intermetallic SrCa₅Mg₂ in Immm / r²SCAN / elastic modulus c44 13.6 GPa / elastic modulus c55 8.1 GPa / elastic modulus c66 9.1 GPa
alpha-ZrPt / r²SCAN / elastic modulus c11 215 GPa / elastic modulus c12 113 GPa / elastic modulus c13 164 GPa / elastic modulus c22 293 GPa / elastic modulus c23 143 GPa / elastic modulus c33 276 GPa
lutetium ruthenium silicide LuRu₂Si₂ in I4/mmm / r²SCAN / elastic modulus c11 290 GPa / elastic modulus c12 130 GPa / elastic modulus c13 111 GPa / elastic modulus c33 259 GPa / elastic modulus c44 71.1 GPa / elastic modulus c66 126 GPa
intermetallic SrAgSn in Imm2 / r²SCAN / elastic modulus c44 24.2 GPa / elastic modulus c55 39.1 GPa / elastic modulus c66 23.2 GPa
intermetallic CuZn₂ in Cmcm / r²SCAN / elastic modulus c11 164 GPa / elastic modulus c12 105 GPa / elastic modulus c13 82.7 GPa / elastic modulus c22 176 GPa / elastic modulus c23 77.0 GPa / elastic modulus c33 220 GPa
indium vanadium oxide InVO₂ in C2/m / r2SCAN+U / elastic modulus c44 44.4 GPa / elastic modulus c55 39.5 GPa / elastic modulus c66 66.6 GPa / elastic modulus c15 0.1 GPa / elastic modulus c25 -5.3 GPa / elastic modulus c35 3.3 GPa
barium neodymium aluminum oxide Ba₂NdAlO₅ in P2₁ / r²SCAN / elastic modulus c44 25.3 GPa / elastic modulus c55 47.5 GPa / elastic modulus c66 51.2 GPa / elastic modulus c15 -11.3 GPa / elastic modulus c25 -14.1 GPa / elastic modulus c35 -3.2 GPa
gold tin selenide AuSn₂Se₄ in Cc / r2SCAN+rVV10 / elastic modulus c46 0.0 GPa
cesium chromium fluoride Cs₃CrF₇ in Pbam / r2SCAN+U / elastic modulus c44 16.5 GPa / elastic modulus c55 16.5 GPa / elastic modulus c66 8.6 GPa
intermetallic Sc₅PtZn₄ in P4/mmm / r²SCAN / elastic modulus c11 133 GPa / elastic modulus c12 76.0 GPa / elastic modulus c13 70.2 GPa / elastic modulus c33 128 GPa / elastic modulus c44 71.7 GPa / elastic modulus c66 74.0 GPa
intermetallic Ba₄YMg₅ in P4/mmm / r²SCAN / elastic modulus c11 28.2 GPa / elastic modulus c12 15.5 GPa / elastic modulus c13 15.8 GPa / elastic modulus c33 29.4 GPa / elastic modulus c44 20.2 GPa / elastic modulus c66 23.0 GPa
K₂EuSiSe₅ in P2₁/c / r2SCAN+rVV10 / elastic modulus c44 10.7 GPa / elastic modulus c55 19.8 GPa / elastic modulus c66 11.7 GPa / elastic modulus c15 1.0 GPa / elastic modulus c25 -3.8 GPa / elastic modulus c35 2.8 GPa
Sr3Te2Se in P-3m1 / r2SCAN+rVV10 / elastic modulus c11 70.9 GPa / elastic modulus c12 19.9 GPa / elastic modulus c13 27.5 GPa / elastic modulus c33 63.6 GPa / elastic modulus c44 33.9 GPa / elastic modulus c14 10.6 GPa
cobalt nickel boride CoNiB in Fmmm / r²SCAN / elastic modulus c11 403 GPa / elastic modulus c12 173 GPa / elastic modulus c13 180 GPa / elastic modulus c22 417 GPa / elastic modulus c23 178 GPa / elastic modulus c33 509 GPa
Co₃B₇O₁₃I in R3c / r2SCAN+U / elastic modulus c11 298 GPa / elastic modulus c12 83.6 GPa / elastic modulus c13 89.7 GPa / elastic modulus c33 273 GPa / elastic modulus c44 95.0 GPa / elastic modulus c14 -11.2 GPa
C₁₂H₁₈Cd₃N₁₂O₂S₄ in P1̄ / r2SCAN+rVV10 / elastic modulus c24 3.7 GPa / elastic modulus c25 -2.5 GPa / elastic modulus c26 -6.2 GPa / elastic modulus c34 -6.8 GPa / elastic modulus c35 0.1 GPa / elastic modulus c36 0.9 GPa